Calculated properties

In1 O1 Sc1 Yb2 (#123) was studied in r²SCAN, where its enthalpy of formation equals -1.78 eV per atom.
Within AM05, Ag2 Sb1 (#225) (remark: doubtful: it includes the strain energy of another functional's geometry) is found to have an enthalpy of formation of 0.13 eV per atom.
Within AM05, KAuP2 (Cm) is found to have an enthalpy of formation of -0.30 eV per atom.
Within r2SCAN+rVV10, Cd1 N1 Zr3 (#47) is found to have an enthalpy of formation of -0.91 eV per atom.
Within r²SCAN, Ba1 Ni1 O6 Ru1 (#149) is found to have an enthalpy of formation of -1.46 eV per atom.
Within GGA-PBEsol, Fe4Co5 (I4/mmm) is found to have an enthalpy of formation of 0.04 eV per atom.
Within PET-OMat-S+D3(BJ) (machine-learned potential), Br2 Cl4 Ti1 Y1 (#1) is found to have an enthalpy of formation of -2.07 eV per atom.
Within revTPSS, B3 Mo2 (#44) (remark: doubtful: it includes the strain energy of another functional's geometry) is found to have an enthalpy of formation of -0.45 eV per atom.